According to PET-OMat-S (machine-learned potential), AgIn3Ga2S4Se4 [P-4, No. 81] has a shear modulus (Hill average) of 15.69 GPa, a Young's modulus (Hill average) of 40.02 GPa, a highest zone-centre vibration of the computed cell of 312.2 cm⁻¹, an energy of mixing from AgIn5S4Se4 and AgGa5S4Se4 in the P-42m structure of 1.306 meV/atom, a Poisson's ratio (Hill average) of 0.276 and a longitudinal speed of sound in a polycrystal of 3.319 km/s.